Simulation summary

1. Al4P3As [Amm2, no. 38], neutral P_As center, under -1.2% of biaxial strain in the (001) plane, 32-atom cell, from the pure elements: SCAN (remark: doubtful: it includes the strain energy of another functional's geometry) defect formation energy -0.41 eV
2. NbMoS2Se2 [P3m1], neutral Se vacancy (site 1 of 4), 36-atom cell, from the pure elements: rev-vdW-DF2 defect formation energy 3.00 eV
3. Ga2Al4PAs5 [P3m1, no. 156], neutral Va_Al center (site 4 of 4), 36-atom cell, from the pure elements: DFT-r2SCAN (remark: doubtful: it includes the strain energy of another functional's geometry) defect formation energy 4.56 eV
4. NbWS3Te [P3m1, no. 156], neutral W_Nb center, under +0.8% of biaxial strain in the (0001) plane (on the ordered crystal's own axes), 24-atom cell, from the pure elements: rev-vdW-DF2 defect formation energy 0.83 eV
5. Al3BN4 [Cmc2_1, no. 36], neutral Cu_i center, 32-atom cell, from the pure elements: PET-OMat-S+D3(BJ) (machine-learned potential) defect formation energy 5.35 eV
6. SnGe2Sb2Te6 [Cm, no. 8], neutral Sb_i center, 33-atom cell, from the pure elements: DFT (LDA) (remark: doubtful: it includes the strain energy of another functional's geometry) defect formation energy 0.82 eV
7. Mg2H2O3 [P-3m1], neutral H vacancy, 28-atom cell, from the pure elements: r2SCAN+D3(BJ) defect formation energy 2.79 eV
8. lautite (CuAsS), neutral Cu_S center, 24-atom cell, from the pure elements: DFT-r2SCAN defect formation energy 2.84 eV
9. Pt3PdSi2 [Amm2, no. 38], neutral Pd_Pt center (site 1 of 4), 36-atom cell, from the pure elements: DFT-r2SCAN (remark: doubtful: it includes the strain energy of another functional's geometry) defect formation energy 0.00 eV
10. Sn2Si4C3Ge3 [Pmm2, no. 25], neutral C_i center, 24-atom cell, from the pure elements: DFT-r2SCAN (remark: doubtful: it includes the strain energy of another functional's geometry) defect formation energy 2.15 eV
11. rock-salt hafnium nitride [Fm-3m, no. 225], neutral C_i center, 32-atom cell, Hf-rich: DFT-PBEsol (remark: doubtful) defect formation energy 4.45 eV
12. GeBiSb3Te7 [P3m1, no. 156], neutral Bi_Te center (site 6 of 7), 36-atom cell, from the pure elements: DFT-PBE (remark: doubtful: it includes the strain energy of another functional's geometry) defect formation energy 1.15 eV
13. HfTiBN [R3m, no. 160], neutral Va_Ti center, 28-atom cell, from the pure elements: AM05 (remark: doubtful: it includes the strain energy of another functional's geometry) defect formation energy 4.65 eV
14. zinc-blende cadmium oxide, neutral Va_Cd center, 32-atom cell, O-rich: SevenNet-l3i5 (machine-learned potential) defect formation energy 2.10 eV
15. GeSi3O8 [Cmmm, no. 65], neutral Va_O center (site 2 of 3), 24-atom cell, from the pure elements: DFT-PBEsol defect formation energy 5.28 eV
16. AgCd2AlTe4 [Pmm2, no. 25], neutral Al_i center, 32-atom cell, from the pure elements: r2SCAN+rVV10 (remark: doubtful: it includes the strain energy of another functional's geometry) defect formation energy 1.80 eV
17. Hf2TiC3 [I4/mmm, no. 139], neutral H_i center, 30-atom cell, from the pure elements: BLYP (remark: doubtful: it includes the strain energy of another functional's geometry) defect formation energy 1.04 eV
18. HfNbCN [P4/mmm, no. 123], neutral Va_Hf center, under +1.5% of biaxial strain in the (001) plane (on the ordered crystal's own axes), 32-atom cell, from the pure elements: AM05 (remark: doubtful: it includes the strain energy of another functional's geometry) defect formation energy 4.31 eV
19. W3MoSi8 [P2/m, no. 10], neutral Va_Si center (site 3 of 4), 24-atom cell, from the pure elements: PET-OMat-S (machine-learned potential) defect formation energy 2.31 eV
20. Ge3SiO8 [P2, no. 3], neutral Si_Ge center (site 3 of 3), 24-atom cell, from the pure elements: MACE-MPA-0+D3(BJ) (machine-learned potential) defect formation energy -2.91 eV
21. 2H-molybdenum diselenide, neutral Va_Se center, 24-atom cell, Mo-rich: PBE+D3(BJ) defect formation energy 2.14 eV
22. K3Ta2NbO9 [P4/mmm], neutral K vacancy (site 2 of 2), 30-atom cell, from the pure elements: DFT-PBEsol defect formation energy 4.49 eV
23. TaMoS2Se2 [P3m1, no. 156], neutral Va_Ta center, 24-atom cell, from the pure elements: DFT-PBE (remark: doubtful: it includes the strain energy of another functional's geometry) defect formation energy 4.09 eV
24. hafnium titanate [P2_12_12, no. 18], neutral Va_O center (next to 1 Hf and 2 Ti), 24-atom cell, from the pure elements: MACE-MPA-0 (machine-learned potential) defect formation energy 5.45 eV
25. W2Mo2SeTe7 [P3m1, no. 156], neutral Va_Mo center (site 2 of 2), 36-atom cell, from the pure elements: vdW-DF-C09 (remark: doubtful: it includes the strain energy of another functional's geometry) defect formation energy 3.36 eV
26. BC2As [Pmm2, no. 25], neutral H_i center, under +1% of biaxial strain in the (100) plane, 32-atom cell, from the pure elements: PET-MAD-S 1.6 (machine-learned potential) defect formation energy 0.26 eV
27. lanthanum aluminate [Cmcm, no. 63], neutral Va_Al center (site 1 of 2), 30-atom cell, from the pure elements: DFT-PBEsol defect formation energy 12.05 eV
28. WSnS2Se2 [P3m1, no. 156], neutral Va_S center (next to 3 W), 24-atom cell, from the pure elements: DFT-PBE (remark: doubtful: it includes the strain energy of another functional's geometry) defect formation energy 3.80 eV
29. Ga5AlAs6 [P3m1], neutral Ga vacancy (site 2 of 5), 36-atom cell, from the pure elements: DFT-PBEsol (remark: doubtful) defect formation energy 3.11 eV
30. scandium tantalate [Pc, no. 7], neutral Va_Ta center, 24-atom cell, from the pure elements: DFT (LDA) defect formation energy 15.00 eV
31. Mg4SnSi3N8 [C2, no. 5], neutral Mg_Si center (site 2 of 2), 32-atom cell, from the pure elements: PET-OMat-S (machine-learned potential) defect formation energy 4.91 eV
32. Hf3ZrO8 [P-42m], neutral Hf interstitial, 24-atom cell, from the pure elements: SevenNet-l3i5 (machine-learned potential) defect formation energy 4.54 eV